Simulation summary

As1 Br1 Te1 in P3m1; BEEF-vdW; enthalpy of formation -0.32 eV/atom
thortveitite-type Sc2Ge2O7, -1.5% isotropic strain within the (100) plane; hybrid DFT (HSE06) (remark: without LO-TO splitting); ω_max(Γ) 1046 cm-1
Al2 Cu1 in C2/m; DFT-PBEsol; room-temperature resistivity 6.2 micro-ohm cm [measured: Al2 Cu1 (body-centered tetragonal, I4/mcm): resistivity = 8 μΩ cm]
Hf1 Mg2 O4 in Fd-3m, at 8 GPa; DFT (r2SCAN) (remark: without LO-TO splitting); ω_max(Γ) 834 cm-1